DFT results

| crystal | case | method | ground-state partial charge on C from Bader analysis [e] | Bader charge of C with the core hole (hole charge included) [e] |
|---|---|---|---|---|
| CH3-terminated α-cristobalite SiO2(101) (4.9 Si-CH3/nm²) | surface C atom (bonded to 3 H and Si; 0.5 Å below the surface's top heavy atom; one of 4 alike) | r2SCAN on r2SCAN+rVV10 geometries | -0.79 | -1.42 |